Simulation summary

Si on Ga's site with added H near the interface of Si3N4 on the polar faces of GaN, 3.3 Å into the GaN from interface 1, the Ga face, (0001), of GaN against Si3N4 by DFT (r2SCAN) (remark: one site in one model; not checked against measurements) -> binding energy (positive if bound) relative to interstitial H 4.9 Å into the GaN (Fermi level at the CBM of GaN) 0.30 eV